First-principles data

DFT (PBEsol) gives Al-site Re impurity at the 60° dislocation (b = 1/2⟨110⟩) in Al (Fm-3m, no. 225) (b = 1/2⟨110⟩, line direction ⟨110⟩, slip plane (111), defect spacing of 8.5 Å along the line) a shortest bond length of Re at the dislocation core of 2.63 Å, a Löwdin atomic charge of Re at the dislocation core of 0.05 e, a separation between the most favourable binding site and the centre of the dislocation core of 2.8 Å and a ΔV/V (Voronoi) of its most favorable site in the clean core of -2.3 %.